Task: estimate the r2SCAN+rVV10 result for MgFe₂O₃ in C2/m (at a pressure of 4.5 GPa) (remark: not the ground state).
Answer: magnetic moment 0.00 Bohr magnetons per atom

Task: estimate the PBEsol+SOC result for Cd₂MnI₅Cl in Cm.
Answer: magnetic moment 0.55 Bohr magnetons per atom

Q: What does PBEsol+SOC give for LaCo2Sb2 in Fmmm?
A: The magnetic moment is 0.34 Bohr magnetons per atom.

Q: What does DFT (PBEsol) give for MnRh₂Sn in I4/mmm?
A: The magnetic moment is 0.00 Bohr magnetons per atom.
Measurements on MnRh2Sn (Heusler, Fm-3m) find a saturation moment per atom of 0.775 μB (5 K).

Q: What does DFT (PBEsol) give for Fe₂Sb₂O₇ in C2/m (remark: not the ground state)?
A: The magnetic moment is 0.75 Bohr magnetons per atom.

Q: What does DFT (r2SCAN) give for Co2AlSi in Immm?
A: The magnetic moment is 0.31 Bohr magnetons per atom.

Task: estimate the DFT (r2SCAN) result for CrC in Fm-3m (-0.8% biaxial strain in the (110) plane).
Answer: magnetic moment 0.94 Bohr magnetons per atom

Task: estimate the OFR2 result for Fe6ZnGe in P4/mmm (+0.8% biaxial strain in the (001) plane).
Answer: magnetic moment 1.77 Bohr magnetons per atom

Task: estimate the AM05 result for CuSnF₆ in P1̄ (remark: doubtful).
Answer: magnetic moment 0.12 Bohr magnetons per atom

Task: estimate the PBEsol+U result for GdIr₃Pt₂ in P6/mmm.
Answer: magnetic moment 1.16 Bohr magnetons per atom

Q: What does DFT (PBEsol) give for TbAgTe₂ in P4̄2₁m (at a pressure of 1.5 GPa)?
A: The magnetic moment is 0.00 Bohr magnetons per atom.

Task: estimate the HSEsol result for ErAu5 in F-43m.
Answer: magnetic moment 0.53 Bohr magnetons per atom

Q: What does DFT (LDA) give for zinc-blende manganese telluride?
A: The magnetic moment is 2.44 Bohr magnetons per atom.

Q: What does DFT (LDA) give for dicobalt silicide (Co₂Si) in Fm3̄m (+2% equibiaxial strain in (001), other strain components zero)?
A: The magnetic moment is 0.15 Bohr magnetons per atom.

Q: What does DFT (r2SCAN) give for Ir₄Fe in R3̄m?
A: The magnetic moment is 0.63 Bohr magnetons per atom.

Task: estimate the DFT (r2SCAN) result for W₂Co₃Cu in R3̄m.
Answer: magnetic moment 1.08 Bohr magnetons per atom